DFT results

* clean GaN(10-10), C atom (bonded to 3 F and C; one of 2 alike) of intact adsorbed hexafluoroacetylacetone (enol), coverage 1.01 per nm²: r2SCAN ΔSCF on r2SCAN+rVV10 geometries (remark: not checked against measurements; at best metastable, as a reacted form is lower; less sure, as electrons probably drifted into a level that the hole pulls down) C 1s chemical shift relative to C bonded to 3 F and C in gas-phase Hhfac, mean of 2 such atoms -2.02 eV, final-state (screening) part of the C 1s shift (relative to C bonded to 3 F and C in gaseous Hhfac, a mean over 2 such atoms) -1.39 eV
* bare a-InGaZnO4 surface, C atom (bonded to 3 H and Si; C-Si 1.85 Å) of intact adsorbed SiMe3(NHSiMe3), coverage 0.86 per nm²: PBEsol ΔSCF on r2SCAN+rVV10 geometries (remark: not checked against measurements; one small patch, and a learned potential made the glass; a bond of the surface opens) core-level C 1s binding-energy shift (relative to C bonded to 3 H and Si in gaseous SiMe3(NHSiMe3)) -0.39 eV
* Ge(100)-(2×1), with one OH and one H on each dimer, and every OH on the same side of the row, C atom (in C6H18HfN3; bonded to 3 H and N; one of 6 alike) of the adsorbed product of the step O-H* + Hf(NMe2)4 → O-Hf(NMe2)3* + HNMe2, coverage 0.78 per nm²: HSE06 ΔSCF on r2SCAN+rVV10 geometries (remark: not checked against measurements; the product may have lower forms) carbon 1s core-electron binding-energy shift relative to C bonded to 3 H and N in gaseous Hf(NMe2)4, averaged over 8 such atoms -0.65 eV
* TiO2(101) (anatase, clean surface), C atom (bonded to H and 2 C) of intact adsorbed hexafluoroacetylacetone (enol), coverage 0.86 per nm²: PBEsol ΔSCF on r2SCAN+rVV10 geometries (remark: not checked against measurements; at best metastable, as a reacted form is lower) C 1s core-electron binding energy shift (ΔCEBE) relative to C bonded to H and 2 C in the free Hhfac molecule -2.02 eV
* amorphous Al2O3 with 7.2 OH per nm², C atom (bonded to 2 H and 2 C) of intact adsorbed (3-aminopropyl)triethoxysilane, coverage 0.45 per nm²: r2SCAN ΔSCF on r2SCAN+rVV10 geometries (remark: not checked against measurements; one small patch, and a learned potential made the glass; the surface is metastable, as it has a lower form) core-level C 1s binding-energy shift (relative to C bonded to 2 H and 2 C in gaseous APTES) 0.08 eV, initial-state part of the C 1s shift (relative to C bonded to 2 H and 2 C in gaseous APTES) 0.87 eV, final-state (screening) part of the C 1s shift (relative to C bonded to 2 H and 2 C in gaseous APTES) -0.79 eV
* adsorbate-free Mo (110) facet, C atom (in C14H20HfO; bonded to H, 2 C and Hf; one of 3 alike) of reacted Hf(MeCp)2Me(OMe) (rearranged), coverage 0.65 per nm²: r2SCAN ΔSCF on r2SCAN+rVV10 geometries (remark: not checked against measurements; other products may be lower) core-level C 1s binding-energy shift (relative to C bonded to H, 2 C and Hf in gaseous Hf(MeCp)2Me(OMe), a weighted mean over 8 such atoms, after adding the adsorbate-free surface's work function) -0.57 eV, initial-state part of the C 1s shift (relative to C bonded to H, 2 C and Hf in gaseous Hf(MeCp)2Me(OMe), a weighted mean over 8 such atoms, after adding the adsorbate-free surface's work function) 1.44 eV, final-state (screening) part of the C 1s shift (relative to C bonded to H, 2 C and Hf in gaseous Hf(MeCp)2Me(OMe), a weighted mean over 8 such atoms, after adding the adsorbate-free surface's work function) -2.01 eV
* gaseous chloromethane (CH3Cl), C atom (bonded to 3 H and Cl), isolated molecule: all-electron r2SCAN ΔSCF on r2SCAN+rVV10 geometries C 1s binding energy shift relative to C bonded to 4 H in gas-phase CH4 1.70 eV
* α-cristobalite SiO2 (101) with silanol number αOH = 4.9 nm⁻² (single silanols), C atom (bonded to 3 H and C; one of 2 alike) of intact adsorbed Mg(EtCp)2, coverage 0.61 per nm²: HSE06 ΔSCF on r2SCAN+rVV10 geometries (remark: not checked against measurements) core-level C 1s binding-energy shift (relative to C bonded to 3 H and C in gaseous Mg(EtCp)2, a mean over 2 such atoms) -0.83 eV
* adsorbate-free Ru (0001) facet, C atom (bonded to H and 2 C, and to Ru of the surface; one of 4 alike) of intact adsorbed RuCp2, coverage 0.99 per nm²: PBEsol ΔSCF on r2SCAN+rVV10 geometries (remark: not checked against measurements; partly dissociated, with a bond stretched by over 18%) work-function-corrected C 1s BE shift (adsorbate-free surface Φ added) relative to C bonded to H, 2 C and Ru in gas-phase Ru(C5H5)2 -0.80 eV
* hydroxylated wurtzite ZnO(10-10), with 3.0 terminal OH, 3.0 bridging OH and 3.0 H2O per nm², C atom (in C3H9Si; bonded to 3 H and Si; one of 3 alike) of the adsorbed product of the step O-H* + SiMe3(NMe2) → O-SiMe3* + HNMe2, coverage 0.75 per nm²: HSE06 ΔSCF on r2SCAN+rVV10 geometries (remark: not checked against measurements; the product may have lower forms) C 1s core-level shift (CLS) from the C site with 3 H and one Si as nearest neighbors in an isolated DMATMS molecule -0.98 eV
* clean (11-20) surface of the 4H polytype of SiC, C atom (in C2H3O2; bonded to 3 H and C) of reacted acetic acid (split into C2H3O2 (on C and Si) and H (on C)), coverage 0.93 per nm²: HSE06 ΔSCF on r2SCAN+rVV10 geometries (remark: not checked against measurements; other products may be lower) chemical shift ΔEb of the carbon 1s binding energy relative to carbon bonded to 3 hydrogen atoms and to carbon in AcOH vapour -1.83 eV
* bare TiN(100), C atom (in CH3AlCl; bonded to 3 H and Al) of the adsorbed product of the step AlMe2Cl → AlMeCl* + Me*, coverage 0.86 per nm²: RPBE ΔSCF on r2SCAN+rVV10 geometries (remark: not checked against measurements; the program warned about the relaxation's electronic state; the product may have lower forms) vacuum-referenced C 1s BE shift (adsorbate-free substrate's work function added) from the vapor-phase Me2AlCl value for C with bonds to 3 H and Al -3.05 eV
* adsorbate-free W (110) facet, C atom (in C2H6N; bonded to 3 H and N; one of 2 alike) of the adsorbed product of the step Ti(NMe2)4 → Ti(NMe2)3* + NMe2*, coverage 0.88 per nm²: RPBE ΔSCF on r2SCAN+rVV10 geometries (remark: not checked against measurements; the product may have lower forms) core-level C 1s binding-energy shift (relative to C bonded to 3 H and N in gaseous Ti(NMe2)4, a mean over 8 such atoms, after adding the adsorbate-free surface's work function) -0.76 eV
* hydroxylated monoclinic ZrO2(-111), with 4.5 bridging OH per nm², C atom (bonded to 3 H and N; C-N 1.45 Å; one of 9 alike) of intact adsorbed Ta(NMe2)5, coverage 0.75 per nm²: HSE06 ΔSCF on r2SCAN+rVV10 geometries (remark: not checked against measurements; at best metastable, as a reacted form is lower; a bond of the surface opens) ΔBE(C 1s) referenced to C with 3 H neighbors and one N neighbor in gaseous Ta(NMe2)5 -1.12 eV
* OH-terminated m-HfO2(-111) (terminal OH: 2.3 nm⁻², bridging OH: 2.3 nm⁻²), C atom (in C4H13N2OSn; bonded to 3 H and N; one of 4 alike) of the adsorbed product of the step O-Sn(NMe2)3* + H2O → O-Sn(NMe2)2(OH)* + HNMe2 (earlier: Sn(NMe2)4 binds at O-H and loses NMe2 as HNMe2), coverage 0.76 per nm²: PBEsol ΔSCF on r2SCAN+rVV10 geometries (remark: not checked against measurements; the product may have lower forms) C 1s core-electron binding energy shift (ΔCEBE) relative to C attached to 3 H and one N in gaseous Sn(N(CH3)2)4 -0.15 eV
* (0001) face of beta-Si3N4 bearing 6.0 NH2 and 6.0 NH species per square nanometre, C atom (in a molecule with no bond to the surface; bonded to 3 H and N; one of 6 alike) of intact adsorbed SiH(NMe2)3, coverage 0.67 per nm²: HSE06 ΔSCF on r2SCAN+rVV10 geometries (remark: not checked against measurements) C 1s CLS (ref.: C bonded to 3 H and N in SiH(NMe2)3 gas) -1.00 eV